PET-OMat-S (machine-learned potential) gives a neutral Al-on-Rh antisite in rhombohedral Ru2RhCoAl4 in R-3m (32-atom supercell, referenced to the pure elements) a formation energy of 1.7 eV.
HSE06 gives a neutral Ag-on-Ca antisite in CaAg2Si2 in I4/mmm (25-atom cell, from the pure elements) (remark: doubtful: it includes the strain energy of another functional's geometry) a formation energy of 3.4 eV.
optB88-vdW predicts that a neutral vacancy on the Zr sublattice in tetragonal MgZr2Al in P4/mmm (36-atom supercell, referenced to the pure elements) (remark: doubtful: it includes the strain energy of another functional's geometry) has a formation energy of 1.9 eV.
r2SCAN gives a neutral vacancy on the Mg sublattice (site 1 of 2) in tetragonal Mg2Y3 in P4/mmm (Y-rich environment, 40 atoms per supercell) a formation energy of 1.5 eV.
HSE06 predicts that a neutral vacancy on the Rh sublattice (5-fold site) in tetragonal MgLa2Rh3Ge4 in P-4m2 (30-atom supercell, referenced to the pure elements) (remark: doubtful: it includes the strain energy of another functional's geometry) has a formation energy of 2.1 eV.
LDA gives a neutral vacancy on the In sublattice (site 2 of 3) in tetragonal Ca2AgIn8 in P4/mmm (33-atom supercell, referenced to the pure elements) (remark: doubtful: it includes the strain energy of another functional's geometry) a formation energy of 1.1 eV.
SevenNet-0+D3(BJ) (machine-learned potential) predicts that a neutral vacancy on the O sublattice (site 1 of 3) in monoclinic SrHfP2O8 in C2/m (36-atom supercell, referenced to the pure elements) has a formation energy of 5.2 eV.
SCAN gives a neutral B interstitial defect in trigonal Ca3AuAl3Ge2 in P31m (27-atom supercell, referenced to the pure elements) (remark: doubtful: it includes the strain energy of another functional's geometry) a formation energy of 1.9 eV.
HSE06 gives a neutral N interstitial in Y2RhGa6 in P-3 (27-atom cell, from the pure elements) (remark: doubtful: it includes the strain energy of another functional's geometry) a formation energy of 0.3 eV.
HSE06 gives a neutral Mg interstitial in rhombohedral Mg3MoO6 in R-3 (40-atom supercell, referenced to the pure elements) a formation energy of -1.2 eV.
r2SCAN+SOC predicts that a neutral Al vacancy (site 1 of 3) in SrY2Al9 in R-3m (48-atom cell, from the pure elements) has a formation energy of 1.5 eV.
r2SCAN+SOC gives a neutral B interstitial defect in tetragonal La8Si5As in I-4 (28-atom supercell, referenced to the pure elements) (remark: doubtful: it includes the strain energy of another functional's geometry) a formation energy of 0.6 eV.
PBEsol predicts that a neutral N interstitial in rhombohedral Hf2Ti2CN3 in R3m (32-atom supercell, referenced to the pure elements) has a formation energy of 2.7 eV.
PET-OMAD-S (machine-learned potential) predicts that a neutral He interstitial defect in TlSe-type In0.5Ga0.5Se (32-atom supercell, referenced to the pure elements) has a formation energy of 0.8 eV.
SevenNet-l3i5 (machine-learned potential) gives a neutral La vacancy (next to 1 Ge and 5 Se) in La5GeSe4 in I4/m (30-atom cell, from the pure elements) a formation energy of 2.5 eV.
vdW-DF-C09 predicts that a neutral vacancy on the Sr sublattice (next to 4 Pd, 6 Sr and 3 Zn) in orthorhombic Sr4PdZn3 in Pmm2 (32-atom supercell, referenced to the pure elements) (remark: doubtful: it includes the strain energy of another functional's geometry) has a formation energy of 2.9 eV.
r2SCAN+D3(BJ) predicts that a neutral Ge-on-Zr antisite (4-fold site) in tetragonal Zr3GeO8 in I-42m (24-atom supercell, referenced to the pure elements) has a formation energy of 6.2 eV.
MS1 predicts that a neutral Y-on-In antisite in Y3Sc2InN6 in P4mm (48-atom cell, from the pure elements) (remark: doubtful: it includes the strain energy of another functional's geometry) has a formation energy of -4.2 eV.
r2SCAN predicts that a neutral vacancy on the Pd sublattice (next to 1 Fe and 11 Pd) in tetragonal FePd8 in I4/mmm (Fe-rich environment, 27 atoms per supercell) (remark: doubtful: it includes the strain energy of another functional's geometry) has a formation energy of 1.2 eV.
MS1 gives a neutral Mg-on-Cd antisite in orthorhombic MgCd2SnO4 in Amm2 (32-atom supercell, referenced to the pure elements) (remark: doubtful: it includes the strain energy of another functional's geometry) a formation energy of -3.3 eV.
LDA gives a neutral Sb-on-I antisite in trigonal KMnSbI6 in P312 (27-atom supercell, referenced to the pure elements) (remark: doubtful: it includes the strain energy of another functional's geometry) a formation energy of 3.0 eV.
HSE06 gives a neutral Ir vacancy (site 1 of 2) in MoIr6Rh in P-6m2 (24-atom cell, from the pure elements) (remark: doubtful: it includes the strain energy of another functional's geometry) a formation energy of 1.9 eV.
r2SCAN gives a neutral Sc vacancy (4-fold site) in Sc5Si2Sb in Fmmm (32-atom cell, from the pure elements) a formation energy of 1.5 eV.
r2SCAN+D3(BJ) predicts that a neutral Ga vacancy in In3GaSe4 in R3m (32-atom cell, from the pure elements) (remark: doubtful) has a formation energy of 2.5 eV.
HSE06 gives a neutral Sb vacancy (site 2 of 2) in Ga7P3As2Sb2 in P1 (28-atom cell, from the pure elements) (remark: doubtful: it includes the strain energy of another functional's geometry) a formation energy of 2.9 eV.
SevenNet-0 (machine-learned potential) gives a neutral N interstitial defect in tetragonal WRu2Ni in P4/mmm (32-atom supercell, referenced to the pure elements) a formation energy of 0.5 eV.
r2SCAN gives a neutral O interstitial in rhombohedral Sc8C3Se3O in R-3m (30-atom supercell, referenced to the pure elements) a formation energy of -5.8 eV.
PBEsol gives a neutral Si vacancy (next to 4 Ir and 5 Ni) in IrNi3Si2 in Pmc21 (24-atom cell, from the pure elements) a formation energy of 3.3 eV.
r2SCAN gives a neutral Ag-on-La antisite (next to 3 Ag and 4 Pd) in La4PdAg3 in Pmm2 (32-atom cell, from the pure elements) a formation energy of 1.2 eV.
PBEsol gives a neutral N interstitial defect in rhombohedral Ta2PtAl3 in R-3m (24-atom supercell, referenced to the pure elements) a formation energy of 0.3 eV.
r2SCAN predicts that a neutral Ru-on-Ir antisite in Ru3Ir2Cu2Al3 in P-1 (30-atom cell, from the pure elements) has a formation energy of 0.7 eV.
HSE06 gives a neutral vacancy on the Zr sublattice (4-fold site) in tetragonal Zr3SiO8 in I-42m (24-atom supercell, referenced to the pure elements) (remark: doubtful: it includes the strain energy of another functional's geometry) a formation energy of 16.9 eV.